Computed values

Formula & Symmetry & Theory & Formation energy per atom [eV per atom] \\
\hline
Ag$_{2}$SnS$_{2}$Se & Cmc2$_{1}$ & r2SCAN+D3(BJ) & -0.33 \\
BaCuSi & P213 & DFT (PBEsol) & -0.34 \\